Compound, Method, Remark, Distance to the nearest Al atom (at the easiest hop's saddle) [Å], Height above the clean surface's outermost atom (at the easiest hop's saddle) [Å], Bader charge (at the easiest hop's saddle) [e], Magnitude of its Hirshfeld spin moment (at the easiest hop's saddle) [μB]
a single Al adatom on Al(111) with Co in a quarter of its top layer, PBEsol, probably depends on the cell's size; the clean slab's structure differs between functionals; the added element's arrangement is assumed, 2.59, 1.48, 0.02, 0.00